{"compound": "Fe2ZrGe2", "space_group": "I4/mmm, no. 139", "method": "DFT (r2SCAN)", "remark": "the magnetic order is undecided", "net magnetization [μB per atom]": 0.00}
{"compound": "Mg2Fe5Cu2CdAl6", "space_group": "P4/mmm", "method": "r2SCAN+rVV10", "volumetric mass density [g/cm³]": 5.55, "energy above the lowest-energy combination of other phases [meV per atom]": 54, "cohesive energy per atom [eV/atom]": 3.93, "DOS at the Fermi level [per eV per atom]": 0.42}
{"compound": "MnAlO5B", "space_group": "Cmc2_1, no. 36", "method": "r2SCAN+U", "heat of formation [eV/atom]": -2.49}
{"compound": "GaZrMn2", "space_group": "Fm-3m, no. 225", "method": "DFT (r2SCAN)", "B_0 [GPa]": 91}
{"compound": "DyZr3N2", "space_group": "R-3m", "method": "DFT (r2SCAN)", "volumetric mass density [g/cm³]": 7.36, "energy above the lowest-energy combination of other phases [meV per atom]": 102, "DOS at the Fermi level [per eV per atom]": 0.51}
{"compound": "Hg2Pd", "space_group": "P4/mmm, no. 123", "method": "r2SCAN+rVV10", "volume [Å^3/atom]": 21.7}
{"compound": "ZnWN2", "space_group": "R3m", "system": "(01-12) surface", "method": "DFT (r2SCAN)", "remark": "may be polar", "surface formation energy [J m-2]": 2.09}
{"compound": "ReUO6", "space_group": "P-3, no. 147", "method": "DFT (r2SCAN)", "calculated band-gap energy [eV]": 0.00}
{"compound": "W5O2N6", "space_group": "P63/mmc", "method": "hybrid DFT (HSE06)", "calculated band-gap energy [eV]": 0.09}
{"compound": "RbCO2N4", "space_group": "C2/c, no. 15", "method": "r2SCAN+rVV10", "B_0 [GPa]": 26}
{"compound": "MgScTi3V3N8", "space_group": "R-3m", "system": "double counting: fixed, bands: r2scan, kelvin: 600", "method": "r2SCAN+DMFT at 600 K with a fixed double counting, paramagnetic", "band gap of the paramagnetic state from DMFT [eV]": 0.0}
{"compound": "ordered VTe0.5Se1.5", "space_group": "Pm, no. 6", "method": "r2SCAN+rVV10", "heat of formation [eV/atom]": -0.77}
{"compound": "Sb2O3", "space_group": "Fd-3m, no. 227", "method": "hybrid DFT (HSE06)", "calculated band-gap energy [eV]": 4.14, "experiment": "band gap = 4.2 eV (senarmontite)"}
{"compound": "Ga2Ge7", "space_group": "Pmma, no. 51", "method": "DFT (r2SCAN)", "volume [Å^3/atom]": 21.8}
{"compound": "YAl3Se6", "space_group": "R-3m", "method": "r2SCAN+rVV10", "remark": "the magnetic order is undecided", "maximum local moment m_max [Bohr magnetons]": 0.11, "saturation magnetization [T]": 0.02, "unsigned degree of spin polarisation at E_F [%]": 40}
{"compound": "ZnNbF6", "space_group": "P21/c", "method": "DFT (r2SCAN)", "calculated minimum vertical gap between the valence and conduction bands [eV]": 1.33}